B2 Cr1 O6 Zn1 (space group #148), V_Cr^× defect, 40 atoms/cell | DFT (r2SCAN) | mean outward shift of the defect site's first shell of neighbours 0.222 Å | largest shift of a host atom 0.267 Å
Br1 Cl2 Li1 Mg1(001) (space group #11), d_slab = 9.0 Å | hybrid DFT (HSE06) | surface energy 0.20 J/m2
In1 Pd8 Sn2(001) (space group #71), d_slab = 18.2 Å | hybrid DFT (HSE06) (remark: doubtful: it includes the strain energy of another functional's geometry) | surface energy 1.34 J/m2
BaSrPdAl (space group R3m), neutral Pd vacancy, 28-atom cell | DFT (r2SCAN) | mean outward shift of the defect site's first shell of neighbours 0.198 Å | largest shift of a host atom 0.198 Å
Rb4Au2SbBi (space group Amm2), Cd substituting for Au, 1 in 8 | hybrid DFT (HSE06) (remark: doubtful: it includes the strain energy of another functional's geometry) | substitution energy 1.18 eV
Co7 Ge2 Si2 (space group #156) | DFT (PBEsol) | density of states within about 0.4 eV of the Fermi level 1.131 states/eV per atom | spin polarisation near the Fermi level -21.15 % | largest spin moment on one atom 0.963 μB
C3 Nb2 V1 W1 (space group #160), Nb_i^× defect, 28 atoms/cell | DFT (PBEsol) (remark: doubtful: a label or description may not fit the structure that was computed) | density of states within about 0.4 eV of the Fermi level 0.459 states/eV per atom
Ca2 O5 W1(001) (space group #5), d_slab = 16.1 Å | HSEsol | calculated band gap 5.03 eV
Cu4 Mg2 S2 Sb1 Si2 Te5 (space group #1), widely separated impurity pair | hybrid DFT (HSE06) | calculated widest gap near the Fermi level 1.399 eV | calculated gap between filled and empty levels 0.000 eV
ordered In0.25Ga0.25Al0.5Sb (space group #38) | DD-RSH-CAM | calculated widest gap near the Fermi level 1.051 eV | calculated gap between filled and empty levels 1.051 eV
Au3 Ca2 Pd2(110) (space group #12), d_slab = 12.0 Å | DFT (r2SCAN) | surface energy 1.10 J/m2
Ba1 F6 Ni1 Sr1 (space group #156) | rev-vdW-DF2+SOC (remark: doubtful: it includes the strain energy of another functional's geometry) | energy of mixing from Ba2NiF6 and Sr2NiF6 in the P-3m1 structure 12.48 meV/atom
Ga3B2NP4 (space group R3m), (11-20) surface, 6.9 Å film | WC | electron affinity 4.35 eV
K2SCl4Br2 (space group I4/m), (101) surface, 17.0 Å film | DFT (r2SCAN) | electron affinity 4.48 eV
Sb3AsTe3 (space group C2/m), neutral Te-on-Sb antisite (site 3 of 3), 42-atom cell | r²SCAN+D3(BJ) | density of states within about 0.4 eV of the Fermi level 0.234 states/eV per atom
SrPt3Si2 (space group P63/mmc), (10-10) surface, 7.2 Å film | hybrid DFT (HSE06) | calculated band gap 0.00 eV
Hf2Ni3CuAl2 (space group P3m1), neutral Al-on-Ni antisite (next to 3 Al, 4 Hf and 4 Ni), 32-atom cell, from the pure elements | WC (remark: doubtful: it includes the strain energy of another functional's geometry) | formation energy 0.66 eV
Sr3 Y1 Zn4 (space group #123) | DFT (PBEsol) | volume 26.2 Å³/atom
In1 La2 Pt4 Si3 (space group #21) | DFT (r2SCAN) | lattice constant a 6.125 Å | lattice constant b 6.158 Å | lattice constant c 10.25 Å
Ag1 Cu8 Pt3 (space group #47), Au_Cu defect (site 4 of 5), substitution level 1/32 | DFT (r2SCAN) | density of states within about 0.4 eV of the Fermi level 0.416 states/eV per atom
Ga3 Mg1 Pt12 (space group #123) | SOGGA | density of states within about 0.4 eV of the Fermi level 0.629 states/eV per atom
HfGaAl (space group P4/nmm), (001) surface, 20.9 Å film | DFT (r2SCAN) | mean distance to the nearest neighbour 2.716 Å | distance between the film's outermost nuclei 18.91 Å | shortest distance between two atoms 2.692 Å
Ba2Ir2SnSi (space group P4mm), neutral Si vacancy, 24-atom cell | DFT (r2SCAN) | density of states within about 0.4 eV of the Fermi level 0.620 states/eV per atom
Hf4RhAu (space group P4/mmm), neutral Rh vacancy, 24-atom cell | hybrid DFT (HSE06) | density of states within about 0.4 eV of the Fermi level 0.446 states/eV per atom
ordered Ga0.75Al0.25P0.25As0.75 (space group #25) | DFT (r2SCAN) | lattice constant a 3.975 Å | lattice constant b 7.949 Å | lattice constant c 5.608 Å
wolframite-type ScTaO4 (space group #13), Te_Sc defect, substitution level 1/8 | r²SCAN+D3(BJ)-ATM | net spin moment of the cell 1 μB | largest spin moment on one atom 0.252 μB
Co4 Ni1 Pt1 (space group #191) | DFT (PBEsol) | bulk modulus 240 GPa
Fe2 Ge1 O5(001) (space group #63), d_slab = 14.2 Å | MACE-MPA-0 (machine-learned potential) | surface energy 0.98 J/m2
Co2 Cr1 Ti1 (space group #123), V_Co^× defect, 32 atoms/cell | PBEsol+DMFT | largest lasting moment of a d shell in the paramagnet 3.289 μB | largest instantaneous moment of a d shell 3.591 μB
Hf2 Si1 (space group #140), Cu_Hf defect, substitution level 1/16 | DFT (PBEsol) | density of states within about 0.4 eV of the Fermi level 0.594 states/eV per atom
Li1 Lu1 S2(001) (space group #141), d_slab = 8.1 Å | HSE06+BSE (remark: doubtful) | binding energy of the lowest direct exciton 0.631 eV | energy of the lowest bright exciton 2.509 eV
S2 Sn1 (space group #141), Lu_Sn defect, substitution level 1/8 | DFT (PBEsol) (remark: doubtful) | net spin moment of the cell 0.270 μB | largest spin moment on one atom 0.023 μB